Task: estimate the DFT (PBEsol) result for Hf substituting for V in Ca3V2O8 (C2/m) (1 in 8).
Answer: total spin moment m$_{s}$ of the cell 1 μ_B and maximum local spin moment 0.363 μ_B

Task: estimate the N12-SX result for the (010) surface plane of Ti$_{2}$N$_{2}$O (Cmc2$_{1}$) (9.0 Å thick layer).
Answer: ionization energy 5.4 eV

Q: What does optB86b-vdW give for the (110) surface of AgAl3 (P4/nmm) (6.1 Å film)?
A: The DOS within ~0.2 eV of E$_{F}$ is 0.444 states/eV per atom.

Q: What does DFT (PBEsol) give for a N dopant on an O site ($\mathrm{N_{O}}$) in Na$_{2}$H$_{4}$AlO$_{4}$Cl (P4/nmm) (substituted fraction x = 1/16)?
A: The calculated max. energy gap near E$_{F}$ is 2.729 eV and the calculated E$_{LUMO}$ − E$_{HOMO}$ is 1.174 eV.

Q: What does PET-OMat-S (machine-learned potential) give for Fe$_{2}$Pd$_{3}$Au (P4/mmm)?
A: The lowest q = 0 optical phonon frequency ν$_{opt}$ (minus sign if imaginary) is 61.14 cm⁻¹.

Q: What does optB88-vdW give for a Cl dopant on a Se site ($\mathrm{Cl_{Se}}$) (next to 3 Cu and 3 Hf) in Cu$_{2}$HfSe$_{3}$ (P$\bar{1}$) (substituted fraction x = 1/12)?
A: The calculated max. energy gap near E$_{F}$ is 0.673 eV and the calculated E$_{LUMO}$ − E$_{HOMO}$ is 0.000 eV.

Task: estimate the DFT (PBEsol) result for Mo substituting for Hf (13-fold site) in Hf6CoGa2 (P-62m) (5.56% Mo).
Answer: DOS within ~0.4 eV of E$_{F}$ 0.923 states/eV per atom

Q: What does DFT (r2SCAN) give for the (110) surface of YCuP (I41md) (6.9 Å film)?
A: The ⟨d$_{NN}$⟩ is 2.456 Å, the film thickness t from the outermost nuclear positions is 5.612 Å and the smallest interatomic separation is 2.243 Å.

Q: What does PET-OMat-S (machine-learned potential) give for a neutral Pd vacancy ($\mathrm{V_{Pd}}$) (site 3 of 4) in Sc$_{2}$HfPd$_{9}$ (P4/mmm) (pure-element reservoirs, 24-atom supercell)?
A: The formation energy is 1.9 eV.

Q: What does LAK give for MnScBiFeO$_{6}$ (R3)?
A: The magnetic moment is 0.7 μB/atom.

Task: estimate the DFT (r2SCAN) result for the (11$\bar{2}$0) surface plane of Cd$_{4}$ZnS$_{4}$Te (R3m) (6.2 Å thick layer).
Answer: ionization energy 5.9 eV

Q: What does mTASK give for MgAg2SiTe4 (I-42m)?
A: The hole conductivity effective mass (directional harmonic mean) is 0.365 mₑ.

Q: What does HSE06+BSE give for a (100)-oriented slab of Rb$_{2}$AuCuTe$_{2}$ (with a thickness of about 8 Å, orientation given in the ordered crystal's own axes)?
A: The binding energy E$_{bind}$ of the lowest momentum-direct exciton is 0.944 eV and the first bright exciton energy E$_{X}$ is 1.238 eV.

Q: What does r2SCAN0 give for BaWN3 (C2/m)?
A: The calculated max. energy gap near E$_{F}$ is 3.068 eV and the calculated E$_{LUMO}$ − E$_{HOMO}$ is 3.068 eV.

Task: estimate the hybrid DFT (HSE06) result for SrWO$_{4}$ (C2/c).
Answer: calculated max. energy gap near E$_{F}$ 5.946 eV and calculated E$_{LUMO}$ − E$_{HOMO}$ 5.946 eV

Task: estimate the DFT (r2SCAN) result for a neutral Al vacancy ($\mathrm{V_{Al}}$) in MgInAl (I4mm) (pure-element reservoirs, 27-atom supercell).
Answer: formation energy 0.0 eV

Q: What does DFT (LDA) give for MgTaIrZn (F-43m) (remark: doubtful: it includes the strain energy of another functional's geometry)?
A: The formation enthalpy is -0.3 eV per atom.

Q: What does DFT (r2SCAN) give for Al substituting for Zn in Mg4Au2Zn (R-3m) (1 in 7)?
A: The DOS within ~0.4 eV of E$_{F}$ is 0.273 states/eV per atom.

Q: What does MS1 give for a Te dopant on a Cl site ($\mathrm{Te_{Cl}}$) (site 1 of 2) in ordered RbCl$_{0.75}$Br$_{0.25}$ (I4/mmm) (substituted fraction x = 1/15) (remark: doubtful: differences from other cells or methods may come from unequal k-meshes, smearings or other settings)?
A: The maximum local spin moment is 0.445 μ_B.

Task: estimate the DFT (r2SCAN) result for a vanadium dopant on a Ti site in Ti$_{2}$NbZn$_{3}$ (P4/mmm) (substituted fraction x = 1/8).
Answer: a 2.815 Å, c lattice constant 11.68 Å, average distance from the dopant site to its 12 nearest neighbors 2.768 Å and atomic volume change ΔΩ/Ω$_{0}$ 0.143 %

Q: What does DFT (r2SCAN) give for Cu2HPS4 (P1)?
A: The hole conductivity effective mass (directional harmonic mean) is 1.186 mₑ, the polycrystalline shear modulus in the Voigt-Reuss-Hill approximation is 29.58 GPa, the VRH Young's modulus is 74.15 GPa, the Poisson's ratio (Hill) is 0.253, the longitudinal sound speed in the polycrystalline material is 5.020 km/s and the transverse elastic wave velocity in the polycrystal is 2.885 km/s.

Q: What does r2SCAN+D3(BJ) give for a neutral Pd vacancy ($\mathrm{Vac_{Pd}}$) in VPd$_{2}$Au$_{2}$ (I4/mmm) (pure-element reservoirs, 25-atom supercell) (remark: doubtful: it includes the strain energy of another functional's geometry)?
A: The formation energy is 2.2 eV.

Task: estimate the PBEsol+DMFT result for V$_{12}$AlGaN$_{2}$ (R$\bar{3}$).
Answer: calculated band gap 0.0 eV

Task: estimate the TASK result for the (110) surface plane of NaAuC$_{2}$ (P4/mmm) (13.1 Å thick layer).
Answer: ionization energy 5.5 eV

Task: estimate the HSE06+D3 result for ordered Bi$_{2}$S$_{0.5}$Te$_{2.5}$ (Cm).
Answer: volume per atom 33 A^3/atom

Q: What does MACE-MPA-0 (machine-learned potential) give for Ni substituting for Ir in Ti5TaIr2 (P-4m2) (1 in 8)?
A: The substitutional energy is 1.5 eV.

Task: estimate the DFT (PBEsol) result for the (100) surface plane of Ta$_{4}$AlGe (I422) (6.2 Å thick layer).
Answer: work function 4.0 eV

Task: estimate the DFT (r2SCAN) result for the (110) surface plane of Cr$_{3}$C$_{2}$ (Cmcm) (5.3 Å thick layer).
Answer: DOS within ~0.2 eV of E$_{F}$ 0.713 states/eV per atom

Task: estimate the rev-vdW-DF2 result for a Ga dopant on a Sn site ($\mathrm{Ga_{Sn}}$) in Ta$_{2}$V$_{3}$Sn (P6$_{3}$/mmc) (x_Ga = 25%).
Answer: DOS within ~0.4 eV of E$_{F}$ 1.119 states/eV per atom

Q: What does r2SCAN+SOC give for a Rh dopant on a Pt site ($\mathrm{Rh_{Pt}}$) in orthorhombic PtSi (x_Rh = 25%)?
A: The DOS within ~0.4 eV of E$_{F}$ is 0.220 states/eV per atom.

Task: estimate the DFT (PBEsol) result for the (100) surface plane of In$_{4}$GaAs$_{2}$Sb$_{3}$ (Imm2) (6.7 Å thick layer).
Answer: ionization energy 4.6 eV

Q: What does hybrid DFT (HSE06) give for Hg substituting for Cu in BaCu2O2 (I41/amd) (1 in 12)?
A: The a is 5.802 Å, the c lattice constant is 10.14 Å, the average distance from the dopant site to its 2 nearest neighbors is 2.402 Å and the atomic volume change ΔΩ/Ω$_{0}$ is 2.599 %.